formula, system, functional, remark, result
the reaction MoCp(CO)2(NO)* → MoCp(CO)(NO)* + CO* on Mo(110) precovered with 11.4 H per nm², 1.75 nm² cell, RPBE//rev-vdW-DF2, "the barrier may be too high, as the path starts above the reactants' lowest state", "energy of the activated complex relative to the reactant in the gas phase -1.35 eV; transition-state energy relative to that on the clean surface, both referenced to the gas phase 1.57 eV"
surface reaction SiH3N(C(CH3)(NCH3))(CH3)(ads) → Me-amd(ads) + SiH3(ads) on Rh(111), "Me-amd: N,N'-dimethylacetamidinate", r2SCAN+rVV10//rev-vdW-DF2, "the same calculation in rev-vdW-DF2 missed its lab check; it probably has a faster way to split; only an estimate, as no saddle converged; the slab's lower magnetic state isn't used; a reactant or product has no intact minimum", energy of the activated complex relative to the reactant in the gas phase -0.67 eV
reaction Ir(MeCp)(cod)* → Ir(cyclo[CCH2CH2CHCHCH2CH2CH])(MeCp)* + H* on Ir(111) precovered with 1.2 (MeCp) per nm², "1.61 nm² cell, cod: 1,5-cyclooctadiene", RPBE//rev-vdW-DF2, "the barrier may be too high, as the path starts above the reactants' lowest state; any barrier to entering the layer is left out", energy of the activated complex relative to the reactant in the gas phase 2.91 eV
"H2O* → OH* + H* on O-precovered, Si-terminated CoSi2(111) (10.8 O/nm²)", cell cross-section 1.12 nm^2, RPBE//rev-vdW-DF2, "the layer has a lower arrangement that the search missed; the barrier may be too high, as the path starts above the reactants' lowest state; the surface itself rearranges; counts from the reactant's rearranged layer; the top may be too high, as its layer is in a higher form than the reactant's; may include a further rebuilding of the surface", "energy of the activated complex relative to the reactant in the gas phase 1.35 eV; transition-state energy relative to that on the clean surface, both referenced to the gas phase 0.90 eV"
O2(ads) → 2 O(ads) on Ru(10-15) covered with 5.9 C2H5 nm⁻², cell cross-section 1.35 nm^2, rev-vdW-DF2, "this method missed its lab check on clean surfaces' barriers; the layer has a lower arrangement that the search missed; the layer rearranges into a higher form than its reference, and a lower one may exist; the search may have missed a lower arrangement of the layer; any barrier to entering the layer is left out", energy of the activated complex relative to the reactant in the gas phase -2.02 eV
SiClI3* dissociation to SiClI2* + I* on the NiSi(111) surface exposing both Ni and Si, -, RPBE//rev-vdW-DF2, the saddle is mainly another motion than the bond's breaking, energy of the activated complex relative to the reactant in the gas phase 0.57 eV
reaction Cu(P(CH3)3)(acac)* → Cu(P(CH3)3)* + acac* on Al-terminated θ-CuAl2(001), acac: acetylacetonate, r2SCAN+rVV10//rev-vdW-DF2, "the same calculation in rev-vdW-DF2 missed its lab check; the barrier may be too low, as DFT didn't follow the whole path", energy of the activated complex relative to the reactant in the gas phase -3.79 eV
oxygen transfer to the surface (MoOCl4* → MoCl4* + O*) on tetragonal MoSi2(112) with Si termination and an initial O adatom density of 12.1 nm⁻², cell cross-section 1.24 nm^2, RPBE//rev-vdW-DF2, "the layer has a lower arrangement that the search missed; the barrier may be too high, as the path starts above the reactants' lowest state; the surface itself rearranges; may include a further rebuilding of the surface", energy of the activated complex relative to the reactant in the gas phase 1.57 eV
reaction Ti(CH3CH(CH3)O)4* → Ti(CH3CH(CH3)O)3* + CH3CH(CH3)O* on Si-terminated C54-TiSi2(111) precovered with 17.6 Ti per nm², cell cross-section 1.82 nm^2, r2SCAN+rVV10//rev-vdW-DF2, "the same calculation in rev-vdW-DF2 missed its lab check on clean surfaces' barriers; may include the slab's own magnetism; only an estimate, as no saddle converged", "energy of the activated complex relative to the reactant in the gas phase -5.46 eV; transition-state energy relative to that on the clean surface, both referenced to the gas phase -4.84 eV"
the reaction AlH(CH3)F* → AlHF* + CH3* on Al/Ir-terminated IrAl(110), -, optB88-vdW//rev-vdW-DF2, the same calculation in rev-vdW-DF2 missed its lab check, energy of the activated complex relative to the reactant in the gas phase -2.07 eV